First-principles data

Formula; observed; Functional; Remark; Result
β-Al₀.₅In₀.₂₅Ga₁.₂₅O₃/β-AlGaO₃ heterojunction grown on β-Ga₂O₃(001); -; a dielectric-dependent hybrid + spin-orbit coupling; -; "electron barrier from β-Al₀.₅In₀.₂₅Ga₁.₂₅O₃ into β-AlGaO₃ 0.720 eV; calculated Eg(β-Al₀.₅In₀.₂₅Ga₁.₂₅O₃) 5.159 eV; calculated Eg(β-AlGaO₃) 6.044 eV"
MgSe₀.₈₁₂₅S₀.₁₈₇₅/Cd₀.₅₆₂₅Mg₀.₄₃₇₅S₀.₉₃₇₅Te₀.₀₆₂₅ heterojunction grown on InP(001); -; HSE06 + spin-orbit coupling; -; "electron barrier from MgSe0.8125S0.1875 into Cd0.5625Mg0.4375S0.9375Te0.0625 -0.774 eV; hole barrier from MgSe0.8125S0.1875 into Cd0.5625Mg0.4375S0.9375Te0.0625 -0.309 eV; calculated Eg(MgS₀.₁₈₇₅Se₀.₈₁₂₅) 3.606 eV; calculated Eg(Cd₀.₅₆₂₅Mg₀.₄₃₇₅S₀.₉₃₇₅Te₀.₀₆₂₅) 2.523 eV"
Sn₀.₁₂₅Si₀.₈₇₅/Ge₀.₅₉₃₇₅Si₀.₄₀₆₂₅ heterojunction grown on Si(001); -; HSE06 + spin-orbit coupling; -; "electron barrier from Sn0.125Si0.875 into Ge0.59375Si0.40625 0.241 eV; hole barrier from Sn0.125Si0.875 into Ge0.59375Si0.40625 -0.127 eV; calculated Eg(Si₀.₈₇₅Sn₀.₁₂₅) 0.600 eV; calculated Eg(Si₀.₄₀₆₂₅Ge₀.₅₉₃₇₅) 0.713 eV"
In₀.₂₅Al₀.₆₂₅Ga₀.₁₂₅As₀.₀₆₂₅Sb₀.₉₃₇₅/Al₀.₇₅In₀.₂₅Sb heterojunction grown on GaSb(001); -; HSE06 + spin-orbit coupling; -; "electron barrier from In0.25Al0.625Ga0.125As0.0625Sb0.9375 into Al0.75In0.25Sb -0.025 eV; hole barrier from In0.25Al0.625Ga0.125As0.0625Sb0.9375 into Al0.75In0.25Sb 0.016 eV; calculated Eg(In₀.₂₅Al₀.₆₂₅Ga₀.₁₂₅As₀.₀₆₂₅Sb₀.₉₃₇₅) 1.271 eV; calculated Eg(In₀.₂₅Al₀.₇₅Sb) 1.262 eV"
Ag₀.₅K₀.₅NbO₃/BiLu₀.₂₅Sc₀.₇₅O₃ heterojunction grown on KNbO₃(001); -; a dielectric-dependent hybrid + spin-orbit coupling; this method failed a lab check: barrier for electrons; electron barrier from Ag0.5K0.5NbO3 into BiLu0.25Sc0.75O3 1.130 eV
Ga₀.₇₅Al₀.₂₅As/InP₀.₈₇₅As₀.₁₂₅ heterojunction grown on In₀.₃₁₂₅Ga₀.₆₈₇₅As(001); -; HSE06 + spin-orbit coupling; -; "electron barrier from Ga0.75Al0.25As into InP0.875As0.125 -0.273 eV; hole barrier from Ga0.75Al0.25As into InP0.875As0.125 0.242 eV; calculated Eg(Al₀.₂₅Ga₀.₇₅As) 1.285 eV; calculated Eg(InAs₀.₁₂₅P₀.₈₇₅) 1.254 eV"
Ga₀.₆₂₅In₀.₃₇₅As/In₀.₀₆₂₅Al₀.₉₃₇₅As₀.₆₂₅Sb₀.₃₇₅ heterojunction grown on InP(001); -; HSE06 + spin-orbit coupling; -; "electron barrier from Ga0.625In0.375As into In0.0625Al0.9375As0.625Sb0.375 0.831 eV; hole barrier from Ga0.625In0.375As into In0.0625Al0.9375As0.625Sb0.375 0.120 eV; calculated Eg(In₀.₃₇₅Ga₀.₆₂₅As) 0.602 eV; calculated Eg(In₀.₀₆₂₅Al₀.₉₃₇₅As₀.₆₂₅Sb₀.₃₇₅) 1.553 eV"
Ge₀.₂₅Si₀.₇₅/silicon heterojunction grown on Si(001); "the interface of Si with Si0.75Ge0.25: conduction band offset 0 eV (in size, film, strained, on unstrained Si (y = 0), error 60 meV, in situ x-ray photoemission); the interface of Si0.75Ge0.25 with Si: valence band offset 0.13 eV (Si0.75Ge0.25's edge is the higher)"; HSE06 + spin-orbit coupling; -; "electron barrier from Ge0.25Si0.75 into Si -0.077 eV; hole barrier from Ge0.25Si0.75 into Si 0.264 eV; calculated Eg(Si₀.₇₅Ge₀.₂₅) 0.935 eV; calculated Eg(Si) 1.123 eV"
KNb0.75Ta0.25O3/sodium tantalate heterojunction grown on KNb0.75Ta0.25O3(001); -; a dielectric-dependent hybrid + spin-orbit coupling; this method failed a lab check: barrier for electrons; electron barrier from KNb0.75Ta0.25O3 into NaTaO3 0.946 eV
KTaO3/YScO3 on LaGaO3(001); -; a dielectric-dependent hybrid + spin-orbit coupling; this method failed a lab check: barrier for electrons; electron barrier from KTaO₃ into YScO₃ 3.124 eV
Ga₀.₅₆₂₅In₀.₄₃₇₅P/Ga₀.₆₈₇₅Al₀.₃₁₂₅As heterojunction grown on GaAs(001); -; HSE06 + spin-orbit coupling; -; "electron barrier from Ga0.5625In0.4375P into Ga0.6875Al0.3125As 0.065 eV; hole barrier from Ga0.5625In0.4375P into Ga0.6875Al0.3125As -0.302 eV; calculated Eg(In₀.₄₃₇₅Ga₀.₅₆₂₅P) 1.955 eV; calculated Eg(Al₀.₃₁₂₅Ga₀.₆₈₇₅As) 1.718 eV"
In0.5625Al0.4375As0.625P0.375/In0.6875Al0.3125As on InP(001); -; HSE06 + spin-orbit coupling; -; "electron barrier from In₀.₅₆₂₅Al₀.₄₃₇₅As₀.₆₂₅P₀.₃₇₅ into In₀.₆₈₇₅Al₀.₃₁₂₅As -0.337 eV; hole barrier from In₀.₅₆₂₅Al₀.₄₃₇₅As₀.₆₂₅P₀.₃₇₅ into In₀.₆₈₇₅Al₀.₃₁₂₅As -0.231 eV; calculated Eg(In₀.₅₆₂₅Al₀.₄₃₇₅As₀.₆₂₅P₀.₃₇₅) 1.572 eV; calculated Eg(In₀.₆₈₇₅Al₀.₃₁₂₅As) 1.003 eV"
gallium arsenide/Ga₀.₃₇₅In₀.₆₂₅P heterojunction grown on GaAs(110); -; HSE06 + spin-orbit coupling; -; "electron barrier from GaAs into Ga0.375In0.625P 0.070 eV; hole barrier from GaAs into Ga0.375In0.625P 0.386 eV; calculated Eg(GaAs) 1.304 eV; calculated Eg(In₀.₆₂₅Ga₀.₃₇₅P) 1.761 eV"
Al₀.₆₂₅In₀.₃₇₅As/InP₀.₃₇₅As₀.₆₂₅ heterojunction grown on InP(001); -; HSE06 + spin-orbit coupling; -; "electron barrier from Al0.625In0.375As into InP0.375As0.625 -0.693 eV; hole barrier from Al0.625In0.375As into InP0.375As0.625 -0.221 eV; calculated Eg(In₀.₃₇₅Al₀.₆₂₅As) 1.611 eV; calculated Eg(InAs₀.₆₂₅P₀.₃₇₅) 0.697 eV"
ZnSe0.8125S0.1875/ZnSe0.9375S0.0625 heterojunction grown on ZnSe0.8125S0.1875(110); -; HSE06 + spin-orbit coupling; -; "electron barrier from ZnSe0.8125S0.1875 into ZnSe0.9375S0.0625 0.017 eV; hole barrier from ZnSe0.8125S0.1875 into ZnSe0.9375S0.0625 -0.104 eV; calculated Eg(ZnS₀.₁₈₇₅Se₀.₈₁₂₅) 2.460 eV; calculated Eg(ZnS₀.₀₆₂₅Se₀.₉₃₇₅) 2.373 eV"
β-Ga₂O₃/β-AlGaO₃ heterojunction grown on β-Ga₂O₃(2̄01); -; a dielectric-dependent hybrid + spin-orbit coupling; -; "electron barrier from β-Ga₂O₃ into β-AlGaO₃ 0.850 eV; calculated Eg(β-Ga₂O₃) 5.050 eV; calculated Eg(β-AlGaO₃) 6.054 eV"